{"formula": "angelellite (As2Fe4O11)", "case": "neutral O vacancy defect (site 2 of 6), supercell size: 34 atoms", "xc": "optB88-vdW", "remark": "not the ground state", "net spin moment of the cell [μB]": 36, "largest spin moment on one atom [μB]": 3.947}